DFT results

We ran r2SCAN+rVV10 on K2SBr6 (Fm-3m) and found that its heat of formation is -0.9 eV/atom. When Y₃Pt₄Ge₂ (C2/m) is calculated with r2SCAN, the heat of formation is -1.2 eV/atom. When CaYIr₂Ga (Imm2) is calculated with r2SCAN, the heat of formation is -0.8 eV/atom. When RbTl₂PaF₈ (I4̄m2) is calculated with r2SCAN, the heat of formation is -3.2 eV/atom. When Hg3GeTe2F6 (P-3m1) is calculated with r2SCAN+rVV10, the heat of formation is -1.7 eV/atom. We ran r2SCAN on Zr₂VAgN (P4/mmm) and found that its heat of formation is -0.8 eV/atom. We ran r2SCAN on Sc3Ag (Immm) and found that its heat of formation is -0.1 eV/atom. We ran r2SCAN on Ca₅B₃N₆ (Im3̄m) and found that its heat of formation is -1.3 eV/atom. We ran r2SCAN on LaCu2Zn3 (P6/mmm) and found that its heat of formation is -0.3 eV/atom. We ran r2SCAN+rVV10 on La₅Y₃Sb₈ (R3̄m) and found that its heat of formation is -1.5 eV/atom. When RbCdAsO₄ (R3̄) is calculated with r2SCAN, the heat of formation is -1.6 eV/atom. When C₁₄H₁₃N₃O₈ (P1̄) is calculated with r2SCAN+rVV10, the heat of formation is -0.4 eV/atom. We ran r2SCAN on BaGe(BO₃)₂ (R3̄) and found that its heat of formation is -2.6 eV/atom. When SrMgSn₂ (P4/mmm) is calculated with r2SCAN, the heat of formation is -0.4 eV/atom. We ran r2SCAN on LaMgH5 (Cmcm) and found that its heat of formation is -0.5 eV/atom. When AgGeCl₃ (R3c) is calculated with r2SCAN+rVV10, the heat of formation is -0.8 eV/atom. When Sc3GaO6 (R-3) is calculated with r2SCAN, the heat of formation is -3.4 eV/atom. We ran r2SCAN on YNi₄Al (F4̄3m) and found that its heat of formation is -0.4 eV/atom. We ran r2SCAN on Y₃ScAg₄ (P4/mmm) and found that its heat of formation is -0.3 eV/atom. We ran r2SCAN on La₄AuGa₃ (Pmm2) and found that its heat of formation is -0.7 eV/atom. When Y₂ZnIn₂ (C2/m) is calculated with r2SCAN, the heat of formation is -0.6 eV/atom. When TaRhPtCu (I-4m2) is calculated with r2SCAN, the heat of formation is -0.6 eV/atom. We ran r2SCAN+rVV10 on RbK2ZnCl5 (I4/mcm) and found that its heat of formation is -2.1 eV/atom. We ran r2SCAN+rVV10 on K₂MnHf₂Se₆ (C2/m) and found that its heat of formation is -1.5 eV/atom.